At the r2SCAN+rVV10 level, one H2 molecule in SiO2 in non-crystalline form (energetically preferred site in one glass model, centered 3.04 Å from the nearest atom of the unperturbed network, closest approach H–O at 2.75 Å, guest at rest) (remark: a learned potential made the glass) shows a Bader charge of the molecule of 0.00 e, a bond length in the molecule of 0.747 Å, a largest displacement of an atom of the glass of 0.03 Å and a strain energy of the glass of 0.00 eV.